Calculated properties

With hybrid DFT (HSE06), we obtain for Si on B's site next to a vacancy of B in h-BN (space group P63/mmc) (at the measured lattice, charge -3, spin 1/2, about C1 symmetry, nucleus: B with 3 N at 1.42 to 1.47 Å, 3.23 Å from the atom with the most spin) a nuclear quadrupole coupling constant of ¹¹B of 3.57 MHz, an electric field gradient asymmetry parameter of 0.26, a Voronoi atomic spin population ρ of 0.042 electrons and a Np↑ − Np↓ in the atom's PAW sphere of -0.002 electrons.